DFT results

| compound | space group | system | method | result |
|---|---|---|---|---|
| tetragonal ZrNbAs | P4/nmm | - | GGA-PBEsol | E_f -0.89 eV per atom |
| cubic distrontium silicide | Fm-3m | under biaxial strain of +0.8% in the (001) plane | GAM | E(ε) − E(0) 0.520 meV atom⁻¹; average in-plane stress (tensile positive) 0.575 GPa |